Computed values

r²SCAN+rVV10 predicts that Pnma GeS (100) with a Fm-3m BaS (100) overlayer has a work of separation per unit area of 0.555 J/m^2, a shortest interfacial contact distance of 2.59 Å and an interfacial dipole energy of -1.24 eV.
r²SCAN+rVV10 predicts that C2/m TaSb2(001) on P21/c ZrO2(11-1) (remark: this method failed a lab check: work of separation) has a work of separation per unit area of 1.61 J/m^2.
r²SCAN+rVV10 gives Fm-3m Cu (110) with a R-3m PtCoO2 (01-12) overlayer, coincidence cell 2 a work of separation per unit area of 2.20 J/m^2, a shortest interfacial contact distance of 1.97 Å and a ΔΦ (film relative to the substrate) of 0.438 eV.
r²SCAN+rVV10 gives Cmcm DyCl3(001) on Imma Zn2SnO4(100) [spinel (110)] a work of separation per unit area of 0.683 J/m^2, a shortest interfacial contact distance of 2.12 Å and an interfacial dipole energy of 0.884 eV.
r²SCAN+rVV10 predicts that R-3m Ba3Nb2O8 (0001) with a P63/mmc MoTe2 (0001) overlayer has a work of separation per unit area of 0.313 J/m^2, a shortest interfacial contact distance of 3.76 Å and an interfacial dipole energy of 0.635 eV.
r²SCAN+rVV10 predicts that Fm-3m CaS (100) with a P63/mmc Tm (10-10) overlayer (remark: this method failed a lab check: work of separation) has a work of separation per unit area of 0.852 J/m^2.
r²SCAN+rVV10 gives P-4m2 AlInP2 (100) [zincblende (110)] with a Fm-3m NaBr (100) overlayer a work of separation per unit area of 0.240 J/m^2, a shortest interfacial contact distance of 2.59 Å and an interfacial dipole energy of -0.885 eV.
r²SCAN+rVV10 predicts that P63/mmc Ru(10-11) on Pmc21 AlInN2(010) [wurtzite (10-10)] (remark: this method failed a lab check: work of separation) has a work of separation per unit area of 2.85 J/m^2.
r²SCAN+rVV10 gives Pnma Ni2Si(001) on F-43m CuI(100), fit 2 (remark: this method failed a lab check: work of separation) a work of separation per unit area of 1.19 J/m^2.
r²SCAN+rVV10 gives Fm-3m K2Te (111) with a P63/mmc TaS2 (0001) overlayer (remark: this method failed a lab check: work of separation) a work of separation per unit area of 0.453 J/m^2.
r²SCAN+rVV10 predicts that Fd-3m Gd2Ti2O7 (100) with a Pnma CaMnO3 (010) overlayer has a work of separation per unit area of 1.77 J/m^2, a shortest interfacial contact distance of 1.78 Å and an interfacial dipole energy of 0.343 eV.
r²SCAN+rVV10 gives P-3m1 La2O2S (0001) with a Fm-3m PbS (111) overlayer a work of separation per unit area of 0.378 J/m^2, a shortest interfacial contact distance of 3.14 Å and an interfacial dipole energy of 0.0416 eV.
r²SCAN+rVV10 gives R-3m Al4C3 (0001) with a P63mc ZnO (0001)A overlayer a work of separation per unit area of 2.44 J/m^2, a shortest interfacial contact distance of 1.93 Å and an interfacial dipole energy of 0.00521 eV.
r²SCAN+rVV10 gives P63mc CdBr2(0001) [4H polytype] on Pnma Ca2GeO4(101) a work of separation per unit area of 0.268 J/m^2, a shortest interfacial contact distance of 3.15 Å and an interfacial dipole energy of 0.124 eV.
r²SCAN+rVV10 gives R-3m GaGeTe (0001) with a Fm-3m LiF (100) overlayer a work of separation per unit area of 0.203 J/m^2, a shortest interfacial contact distance of 3.30 Å and an interfacial dipole energy of 0.0511 eV.
r²SCAN+rVV10 gives F-43m CuBr(110) on P-4m2 Ga2AsP(100) [zincblende (110)] a work of separation per unit area of 1.14 J/m^2, a shortest interfacial contact distance of 2.17 Å and an interfacial dipole energy of -0.0243 eV.
r²SCAN+rVV10 predicts that Fm-3m LiI(110) on I-42d CuInTe2(110), fit 2 has a work of separation per unit area of 0.517 J/m^2, a shortest interfacial contact distance of 2.78 Å and an interfacial dipole energy of -0.170 eV.
r²SCAN+rVV10 predicts that Pm-3m TiTc (111) with a R-3m As (0001) overlayer has a work of separation per unit area of 3.54 J/m^2, a shortest interfacial contact distance of 2.43 Å and a ΔΦ (film relative to the substrate) of 0.217 eV.
r²SCAN+rVV10 predicts that Fm-3m NdTe (100) with a Fm-3m Pt (100) overlayer has a work of separation per unit area of 3.10 J/m^2, a shortest interfacial contact distance of 2.60 Å and a ΔΦ (film relative to the substrate) of 2.74 eV.
r²SCAN+rVV10 predicts that Fd-3m MgAl2O4 (110) with a Fd-3m ZnAl2O4 (110) overlayer has a work of separation per unit area of 4.82 J/m^2, a shortest interfacial contact distance of 1.91 Å and an interfacial dipole energy of 1.07 eV.
r²SCAN+rVV10 gives R-3 CaSnF6 (01-12) with a Pm-3m ScF3 (110) overlayer a work of separation per unit area of 0.912 J/m^2, a shortest interfacial contact distance of 2.10 Å and an interfacial dipole energy of 1.63 eV.
r²SCAN+rVV10 gives Pnnm OsAs2 (001) with a F-43m GaAs (110) overlayer, coincidence cell 2 a work of separation per unit area of 1.79 J/m^2, a shortest interfacial contact distance of 2.46 Å and an interfacial dipole energy of -0.0621 eV.
r²SCAN+rVV10 predicts that Fm-3m RbBr (100) with a Fm-3m SrTe (100) overlayer has a work of separation per unit area of 0.514 J/m^2, a shortest interfacial contact distance of 3.27 Å and an interfacial dipole energy of 1.34 eV.
r²SCAN+rVV10 gives Pnma SnSe (100) with a Fm-3m Na2S (111) overlayer a work of separation per unit area of 0.363 J/m^2, a shortest interfacial contact distance of 3.04 Å and an interfacial dipole energy of -1.16 eV.
r²SCAN+rVV10 predicts that Pm-3m SrTiO3 (100) with an I4/mmm Ba2ZrO4 (001) overlayer has a work of separation per unit area of 1.19 J/m^2, a shortest interfacial contact distance of 1.84 Å and an interfacial dipole energy of -2.41 eV.
r²SCAN+rVV10 gives F-43m BP (110) with a Fm-3m NaCl (110) overlayer a work of separation per unit area of 0.275 J/m^2, a shortest interfacial contact distance of 1.98 Å and an interfacial dipole energy of -2.12 eV.
r²SCAN+rVV10 predicts that Fm-3m CaF2 (110) with a Pm-3m KMgF3 (110) overlayer, coincidence cell 2 has a work of separation per unit area of 0.814 J/m^2, a shortest interfacial contact distance of 2.25 Å and an interfacial dipole energy of 1.90 eV.
r²SCAN+rVV10 gives P63/mmc LaSeF (10-10) with a Pnma Sb2Se3 (100) overlayer a work of separation per unit area of 0.200 J/m^2, a shortest interfacial contact distance of 2.64 Å and an interfacial dipole energy of -0.127 eV.
r²SCAN+rVV10 predicts that F-43m SiGe (110) with a Fm-3m BaF2 (110) overlayer, coincidence cell 2 has a work of separation per unit area of 0.531 J/m^2, a shortest interfacial contact distance of 1.66 Å and an interfacial dipole energy of -1.78 eV.
r²SCAN+rVV10 predicts that Fm-3m LaS(100) on I41/amd Mo2N(001) has a work of separation per unit area of 1.85 J/m^2, a shortest interfacial contact distance of 2.60 Å and a ΔΦ (film relative to the substrate) of -1.74 eV.
r²SCAN+rVV10 predicts that P-3m1 MgBr2(0001) on P63/mmc InGaO3(0001) has a work of separation per unit area of 0.190 J/m^2, a shortest interfacial contact distance of 3.26 Å and an interfacial dipole energy of -0.166 eV.
r²SCAN+rVV10 gives F-43m ZrCoBi (100) with a Pm-3m Pd3Sn (100) overlayer (remark: this method failed a lab check: work of separation) a work of separation per unit area of 3.33 J/m^2.